First-principles data

r²SCAN+rVV10 predicts that Ag$_3$Cl$_4$F in Cc, no. 9 has a closest Ag–F contact distance of 2.19 Å and a closest Ag–Cl contact distance of 2.40 Å.
r²SCAN predicts that Ca$_2$Pt$_4$AuSi$_3$ in P$\bar{4}$m2, no. 115 has a closest Pt–Si contact distance of 2.29 Å, a closest Pt–Au contact distance of 2.65 Å and a closest Ca–Pt contact distance of 3.09 Å.
r²SCAN+rVV10 predicts that Er(OH)$_2$Br in P2$_1$/m, no. 11 has a closest O–H contact distance of 0.97 Å, a closest Er–O contact distance of 2.28 Å and a closest H–Br contact distance of 2.60 Å.
r²SCAN+rVV10 predicts that AgAu2SnTe4 in I-42m has a closest Au–Te contact distance of 2.70 Å, a closest Ag–Te contact distance of 2.74 Å and a closest Sn–Te contact distance of 2.81 Å.